With r2SCAN on HSE06 geometries, we obtain for Si at the As position neighboring Zn at the Ga position (Si_As–Zn_Ga) in AsGa (charge -1, spin 1/2, about C3v symmetry, nucleus: Zn with 3 As at 2.43 Å and 1 Si at 2.55 Å, part of the defect, 2.55 Å from the atom with the most spin) (remark: the isotropic part lacks core polarization) an isotropic hyperfine coupling constant of ⁶⁷Zn of -0.24 MHz and a ⁶⁷Zn anisotropic hyperfine constant b (A∥ = a + 2b) of 10.2 MHz.
With r2SCAN-D4/SMD//B3LYP-D4, we obtain for the aqueous cleavage of the Si-H bond in SiH2(SiH3)-H (Si cluster model) by HF with H3O⁺ (direct mechanism with no adduct intermediate, 3 additional explicit waters, preformed etchant complex at 1 mol/L) (remark: this method missed its lab check) a Gibbs free energy of activation ΔG‡ at 25 °C for the greatest climb from the reactants or any previously reached minimum of 88.2 kJ/mol and a log10 k (Eyring, per bond, k in s⁻¹, 25 °C, 1 M preassociated etchant) of -2.7.
With r2SCAN with semicore states, we obtain for a Zn atom (bonded to 5 O at 2.04 to 2.12 Å) in amorphous indium-zinc oxide (1:3 In:Zn) (defect-free quenched configuration #7) (remark: such values missed their lab check; a learned potential made the glass) a C_Q(⁶⁷Zn) of 12.5 MHz.
With DFT-PBEsol, we obtain for TiO2 (anatase, 16 f.u.) with Ti partially replaced by 1 Lu and 1 Ta (lowest-energy configuration found, zero stress, space group Pm, axes of the ideal anatase cell with a ≤ b) (remark: the same calculation in PBEsol on the r2SCAN+rVV10 structure missed its lab check) a clamped-ion permittivity ε∞,a of 6.48, a bb component of the electronic dielectric tensor of 6.47 and an ε∞ along c of 5.90.